Simulation summary

compound, symmetry, case, theory, remark, result
orthorhombic BaRu₂Ge₂, No. 70, +1.5% isotropic strain within the (010) plane, DFT-PBEsol, -, theoretical energy gap 0.0 eV
AgHgF5, Immm, -, DFT-PBEsol, -, ρ 5.846 g/cm³; mean NN distance 2.047 Å; length of lattice vector a 4.063 Å; unit-cell edge length b 6.724 Å; length of lattice vector c 8.390 Å; mean distance between the silver site and the 6 closest atoms 2.063 Å
orthorhombic Y₂TiHf₃Ir₆, No. 71, -, DFT-PBEsol, -, theoretical energy gap 0.0 eV
Hf4MnRh3, P4/mmm, "+2.4% uniaxial strain along [110], other dimensions held", DFT (r2SCAN), doubtful, total energy per atom referenced to zero strain 7.922 meV per atom